Simulation summary

r²SCAN+rVV10 run on Zn/Au(100) (single adatom) finished: nearest-neighbour distance to Au at the preferred adsorption site = 2.52 Å, adatom z coordinate at its ground-state site, with the clean surface's topmost atom at z = 0 = 1.26 Å, net Bader charge at the lowest-energy adsorption site = 0.52 e, Hirshfeld spin moment (absolute value) of the adsorbed atom at its global-minimum adsorption site = 0.00 μ_B